Calculated properties

Calculations on KTaO3 (space group Pm-3m) (+0.75% shear strain between [110] and [001]) with PBEsol yield an elastic strain energy of 0.224 meV atom⁻¹ and a τ_shear of 0.746 GPa.
Calculations on SnTa2Si3C6 (space group P1, #1) with HSE06 yield a V/N of 12.7 Å³ per atom.
Calculations on Au5PtMnFe (space group Pmm2, #25) with r2SCAN+rVV10 yield a computed Eg of 0.00 eV.
Calculations on Al6CuNiPt2 (space group Amm2, #38) with PBEsol yield a near-Fermi-level density of states (DOS, window half-width ≈ 0.2 eV) of 0.252 states/eV per atom.
Calculations on Ni5Mn2Si (space group Pbam, #55) with PBEsol yield a total magnetic moment per atom of 1.18 μB per atom.
With LDA, we obtain for Kr (space group Fm-3m, #225) an effective mass of electrons of 0.52 m_0. Experimentally, Kr (solid, Fm-3m) has an electron mass of 0.5 m_e (from Wannier series of methyl iodide impurity, impurity absorption spectra).
Calculations on β-acetonitrile (C2H3N) (space group Cmc21) (at 1 GPa) with HSE12 yield an effective mass of electrons of 1.09 m_0.
With PBEsol, we obtain for CsKNaSb (space group P-3m1) a wavenumber of the lowest-lying optical phonon at the Brillouin zone centre (negative if imaginary) of 38.67 cm^-1.
With SevenNet-0 (machine-learned potential), we obtain for SnAg5Sb (space group P4/mmm, #123) (remark: doubtful: it relaxed to a cell whose proportions differ from the given one's by over 8%) a formation energy from the elements of 0.00 eV atom⁻¹.
With PBEsol, we obtain for Ni14PtFe (space group Amm2, #38) ((100)-plane biaxial strain: -2.25%) a unit cell dimension a of 8.213 angstrom, a b-axis lattice constant of 4.860 angstrom, a lattice parameter c of 8.398 angstrom, a ρ of 10.63 g/cc, an average nearest-neighbor distance of 2.414 angstrom and a shortest Fe–neighbor distance in the first coordination shell of 2.418 angstrom.
Calculations on Zn2AuBaGe (space group I4mm, #107) with PBEsol (remark: without LO-TO splitting) yield a highest Γ-point phonon frequency of 184 cm^-1.
Calculations on SnGaInPt3La3 (space group Pm, #6) ((100)-plane biaxial strain: -3%) with r²SCAN yield a longest In–neighbour distance in the first coordination sphere of 3.411 angstrom and a perpendicular strain ε⊥ along the (100) normal of 3.473 %.
Calculations on HfO3 (space group Cmcm, #63) with HSE06+BSE yield an exciton binding energy (lowest direct state) of 2.016 eV, a power reflection coefficient at 589 nm of 10.89 % and a real refractive index (589 nm) of 1.985.
Calculations on Ni2CuPt12 (space group I4/m, #87) with PBEsol yield a formation energy from the elements of -0.04 eV atom⁻¹.
With EV93, we obtain for Ir2Cu2Ag2Ni (space group P1, #1) (ordered, space group Cm, 46% unlike pairs) a computed Eg of 0.00 eV.
With TPSS, we obtain for TiHfP (space group P-62m, #189) (remark: doubtful: it includes the strain energy of another functional's geometry) a formation energy from the elements of -1.15 eV atom⁻¹.
With PBEsol, we obtain for NaAg3HfTe4 (space group P-43m) a wavenumber of the lowest-lying optical phonon at the Brillouin zone centre (negative if imaginary) of 35.33 cm^-1.
Calculations on WNi7 (space group P-6m2) (-3% uniaxial strain along [1-100]) with PBEsol+DMFT yield a largest long-lived d-shell local moment in the paramagnetic state of 0.283 μ_B, a max. d-shell μ_inst of 1.044 μ_B and a quasiparticle mass enhancement 1/Z of 1.621.
Calculations on IrN2 (space group P21/c) (+1% uniaxial strain along [010]) with GLLB-SC yield a reciprocal of the direction-averaged inverse hole effective mass of 0.420 m_0.
With r²SCAN, we obtain for Fe6In2SnPb3 (space group Imm2) (at 9 GPa) (remark: not the ground state) a longest In–neighbour distance in the first coordination sphere of 2.623 angstrom and a (V − V0)/V0 of -9.339 %.
Calculations on NiLa (space group Cmcm, #63) ((001)-plane biaxial strain: +2%) with r²SCAN yield a near-Fermi-level density of states (DOS, window half-width ≈ 0.2 eV) of 0.858 states/eV per atom, a Fermi velocity averaged over the Fermi surface of 3.888 10⁵ m/s, an elastic strain energy of 2.564 meV atom⁻¹ and a half-trace of the in-plane stress tensor (compression negative) of 0.850 GPa.
With HSE06, we obtain for CoCu15 (space group P-6m2) a V/N of 12.1 Å³ per atom.
With PBEsol, we obtain for LaNb2Al4 (space group I4/mmm) a formation energy from the elements of -0.36 eV atom⁻¹.
With PBEsol, we obtain for PbNiHf (space group Pnma, #62) a V/N of 18.4 Å³ per atom.